At the r2SCAN+D3(BJ)-ATM level, Li2NbO3 [C2/m, No. 12] shows a hole mass (harmonic mean over directions) of 1.936 m_e.